Computed values

- a-InGaZnO4 (cooling rate 270 K/ps), Zn atom (bonded to 4 O; 2.48 Å from the defect) at interstitial H (charge +1; as a hydroxyl; nearest metals Zn at 2.4 Å, Zn at 2.5 Å, Ga at 2.6 Å, In at 2.8 Å and Zn at 2.8 Å): LAK on r2SCAN geometries (remark: such values missed their lab check; a learned potential made the glass; includes a lasting rearrangement of the glass; the sign means little, as η is near 1) ⁶⁷Zn quadrupolar coupling constant C_Q -15.0 MHz